DFT results

1. Nb2NiAu (P4/mmm): r2SCAN net magnetization 0.00 Bohr magnetons per atom
2. Nb2CuZn (No. 123): r2SCAN Vzz(Nb) 4.35 ×10²¹ V/m², Nb-site field-gradient asymmetry parameter 0.09, magnitude of CQ(Nb) 33.7 MHz, highest-frequency Nb NQR line 5.61 MHz, Vzz(Cu) -2.05 ×10²¹ V/m², Cu-site field-gradient asymmetry parameter 0.00
3. Ca2Au2Ga (No. 12): r2SCAN Re(ε) at 633 nm -8.2, Im(ε) at 633 nm 14
4. TlFeTc2O8 (P-1): r2SCAN+U magnitude of the Fe spin magnetic moment with spin-orbit coupling 3.45 Bohr magnetons, magnitude of the Tc spin magnetic moment with spin-orbit coupling 0.20 Bohr magnetons, total spin moment (SOC included) 3.00 μB per formula unit
5. CaZnGa4 (No. 63): r2SCAN Re(ε) at 633 nm -22, Im(ε) at 633 nm 28
6. MgHf5Ir6 (No. 71): r2SCAN E_f -0.95 eV atom⁻¹
7. Li4NiWO6 (C2): r2SCAN+U ΔE_hull 21 meV per atom, mass per unit volume 5.67 g/cm3
8. BaAu2Ga2Sn (No. 164): r2SCAN nearest-neighbour Au–Ga distance 2.64 Å, nearest-neighbour Au–Sn distance 3.00 Å, nearest-neighbour Ba–Ga distance 3.41 Å